Crystal	Symmetry	System	Method	Remark	Minimum first-shell coordination distance d_min of Hg [angstrom]	Largest Hg–ligand distance in the first coordination shell [angstrom]
NaAgHgO2	I4mm	at 2.5 GPa	DFT (PBEsol)	doubtful	1.996	2.047
beta-Hg2MoO4	-	-	r2SCAN+D3(BJ)	-	2.174	2.213
Cd7HgS8	Cm	-	DFT (PBEsol)	-	2.546	2.550
ordered Cd0.75Hg0.25S0.75Se0.25	Pm	-	DFT (PBEsol)	-	2.536	2.631
ordered Hg0.25Zn0.75S0.5Se0.5	Cm	-	DFT (r2SCAN)	-	2.520	2.631
Hg2CdTe3	C2	-	DFT (PBE)	-	2.729	2.735